Simulation summary

Ag_i in a-SiOCN:H (11% H), charge +1 e, most stable site in each amorphous cell, cell-averaged / DFT (r2SCAN) (remark: the glass is a bond-switching model) / Bader charge of Ag: 0.69 e / N↑ − N↓: 0.0 μ_B
α-SiO2 (cristobalite) (101) functionalized with 4.9 NH2 groups per nm², etch step (*O)3SiF + HF(g) + NH3(g) → (*O)2SiF2 + *OH + NH3(g) (HF breaking the Si-O back bond, with NH3 as the proton's relay), periodic slab with a lateral area of 1.63 nm² / r²SCAN+rVV10 (remark: this method missed its lab check on barriers; the surface is metastable, as it has a lower form) / forward barrier from the adsorbed state: 0.81 eV / energy of the transition state with respect to the infinitely separated reactants: -0.46 eV / activation barrier in the backward direction from an intermediate: 0.24 eV
a-InGaZnO (In:Ga:Zn = 1:4:1), O atom (bonded to 1 In and 3 Ga; 3.22 Å from the defect) at interstitial H (charge -1; as a hydroxyl; nearest metals Ga at 2.5 Å, Ga at 2.5 Å, Ga at 2.7 Å, Ga at 2.9 Å and Zn at 2.9 Å) / DFT (r2SCAN) (remark: not checked against measurements; a learned potential made the glass; metals trap two of the electrons, and in HSE06 such forms are almost never as stable as charge +1; includes a lasting rearrangement of the glass; without the cell's charged background, about 0.2 eV higher per unit of positive charge; with the core hole its sign may differ) / initial-state O 1s core-level binding energy shift relative to the O average in the defect-free film: -0.21 eV / initial-state chemical shift of the O 1s XPS binding energy from the same atom's defect-free value: -0.71 eV
Rh substituting for one Co atom at a depth of 3.0 Å in Co/Si-terminated CoSi(100) / rev-vdW-DF2 / Rh z-coordinate relative to the top atoms of the clean slab (positive towards vacuum): -3.02 Å / off-center displacement of Rh: 0.02 Å / closest rhodium–silicon contact distance: 2.38 Å / closest rhodium–cobalt contact distance: 2.71 Å / Bader charge on Rh: -1.07 e / maximum host-atom displacement Δr_max: 0.12 Å
pristine Co(0001), surface Co atom (bonded to 9 Co, and to Co of the adsorbate; level with the adsorbate-free surface's top heavy atom; one of 3 alike) beside the adsorbed product of the step Co(C5H5)(CO)* → Co(C5H5)* + CO* (earlier: CoCp(CO)2 dissociates at its bond to CO), surface coverage 1.19 nm⁻² / RPBE ΔSCF on r²SCAN+rVV10 geometries (remark: its lab check passed, but had no case like this; the product may have lower forms; about the mean of a spin-split line) / XPS chemical shift of Co 2p3/2 from the substrate component: 0.01 eV
the gas-phase abstraction Rh(EtCp)(chd) + Br → Rh(cyclo[C(CHCH3)CHCHCHCH])(chd) + HBr, chd: 1,3-cyclohexadiene / transition-state theory with Eckart tunneling on ωB97M-V//ωB97X-D3(BJ) (remark: not checked against measurements; overstated, as the saddle lies below the reactants) / common logarithm of the limiting high-pressure reaction probability per collision at 100 °C: -2.1 / common logarithm of the limiting high-pressure reaction probability per collision at 200 °C: -2.2 / common logarithm of the limiting high-pressure reaction probability per collision at 300 °C: -2.3 / common logarithm of the limiting high-pressure reaction probability per collision at 400 °C: -2.3
Pb monomer on Rh(111) / DFT (PBEsol) / d_min(adatom–Rh) at the lowest-energy adsorption site: 2.73 Å / z_ad − z_top(clean) at the lowest-energy site: 2.26 Å / atoms-in-molecules (AIM) charge at the lowest-energy site: 0.52 e / adatom local spin magnetic moment, magnitude, by Hirshfeld analysis at the energetically most favourable site: 0.00 μ_B / E_hcp − E_fcc: 0.002 eV
HfZrO4 [Pc], defect pair of C incorporated on the O sublattice and H at an interstitial site, on the O sublattice with 1 Hf and 2 Zr neighbours, average bond length 2.11 Å, total magnetization 0 μB for q = +1 and 1 μB for q = 0 / DD-r²SCAN (remark: a lower electronic state was found; one charge is never the lowest (negative U); one vibration describes it poorly; other motions may carry the capture; the host also self-traps holes; from an extrapolated curve; such barriers missed their lab check, and real ones can be far lower) / hole capture barrier from Marcus theory (initial charge state 0): 0.03 eV
Mn diffusion along the Σ17 (410)[001] symmetric tilt grain boundary in fcc Cu / RPBE (remark: the same calculation in r2SCAN missed its lab check) / Q = E_f + E_m along [1-40] (E_f = 0 if no defect must form): 1.58 eV
zinc-blende SiGe, defect pair of Sn incorporated on the Ge sublattice and H at an interstitial site, an ordered alloy, charge 0, spin 1/2, about C3v symmetry, nucleus: Si with 3 Ge at 2.39 to 2.40 Å and 1 Sn at 2.55 Å, 2.55 Å from the atom with the most spin, mean of 3 alike / r²SCAN on HSE06 geometries (remark: this charge is never the stable one; sensitive to the k-mesh) / atomic spin population (Voronoi partitioning): 0.027 electrons
N dangling bond back-bonded to two Si with F added, near the interface of Si3N4 with the polar faces of Al0.25Ga0.75N, d = 3.3 Å into a-Si3N4 from the metal-polar (0001) Al0.25Ga0.75N interface (#1) / hybrid DFT (HSE06) (remark: one site in one model; the defect moves or rebonds away from this site; the site was built around H, so may be tight; a lower structure may be missing; the passivant doesn't stay bonded at the defect; not checked against measurements) / final-minus-initial energy of the passivation reaction, exchanging atoms with molecular F2, at E_F = E_v + E_g/2 of Al0.25Ga0.75N: -1.10 eV / reaction energy for defect + HF → passivated defect + 1/2 H2 (negative if exothermic), Fermi level at midgap of Al0.25Ga0.75N: 1.80 eV
GaAl3P4 [P-43m], vanadium incorporated on the Al sublattice, alloy with ordered site occupancies / r²SCAN with HSE06 band edges (remark: less sure for a partly filled d or f shell; this method missed its lab check) / (+1/0) defect level above the top of the valence band: 0.36 eV / (+1/0) defect level below the bottom of the conduction band: 1.94 eV / (0/−1) defect level above the top of the valence band: 2.12 eV / (0/−1) defect level below the bottom of the conduction band: 0.19 eV
Mo/F/Mo sandwich with bcc (001) leads and an F coverage of 6.7 atoms/nm², layers listed bottom to top, close-packed directions aligned / DFT (r2SCAN) (remark: an idealized interface; a lower electronic state may exist) / q_Bader(F), interlayer average: -0.76 e / minimum F–Mo separation: 2.08 Å
the reaction Ir(C2H4)2(Cp)* → Ir(C2H4)(Cp)* + C2H4* on Ir(111) precovered with 5.0 O per nm², 1.61 nm² cell / harmonic transition-state theory on optB88-vdW//rev-vdW-DF2 (remark: the same calculation in rev-vdW-DF2 missed its lab check on clean surfaces' barriers; any barrier to entering the layer is left out; may be too fast, as any rise to the separated fragments isn't counted) / log10 of the reactive sticking probability at 300 °C, assuming no blocking by the layer: -4.4
w-AlN, defect pair of Zn incorporated on the Al sublattice and the Al vacancy, charge 0, spin 1, about Cs symmetry, nucleus: N with 3 Al at 1.89 Å, with the most spin / PBEsol on HSE06 geometries (remark: the ground state is unsure; may be spin-contaminated) / ¹⁴N Fermi contact hyperfine constant: 10.1 MHz / dipolar hyperfine coupling T of ¹⁴N (A∥ = A_iso + 2T): 16.4 MHz / ¹⁴N nuclear quadrupole coupling constant: 4.89 MHz / atomic spin population (Voronoi partitioning): 0.745 electrons
Be-Ge co-doped wurtzite AlN with 16.7% Be and 16.7% Ge on the cation sites, σ = 0, Al32Be8Ge8N48 SQS (one configuration), homogeneous P reversal, wurtzite → h-BN-like → inverted wurtzite / HSE06 on r²SCAN+rVV10 geometries (remark: not checked against measurements) / energy barrier for polarization reversal: 323.5 meV per formula unit